Calculated properties

Task: estimate the PBEsol on HSE06 geometries result for Re_Si in 4H-carborundum (P6₃mc) (4H polytype, charge 0, spin 1/2, on the hexagonal site of Si, about Cs symmetry, nucleus: C with 3 Si at 1.88 Å and 1 Re at 2.00 Å, 2.0 Å from the atom with the most spin, mean of 3 alike) (remark: a mean over unlike nuclei or directions).
Answer: ¹³C isotropic hyperfine parameter a_iso -9.80 MHz, b(¹³C) (where A∥ = a + 2b) 1.73 MHz and spin density integrated over the atom's Voronoi cell 0.029 electrons

Task: estimate the DD-PBE0 on HSE06 geometries result for As on C's site next to Be on C's site in C (Fd-3m) (charge 0, spin 1/2, about C3v symmetry, nucleus: C with 4 C at 1.52 to 1.55 Å, 2.71 Å from the atom with the most spin, mean of 3 alike).
Answer: ¹³C isotropic hyperfine parameter a_iso 7.80 MHz, b(¹³C) (where A∥ = a + 2b) 2.05 MHz and spin density integrated over the atom's Voronoi cell 0.014 electrons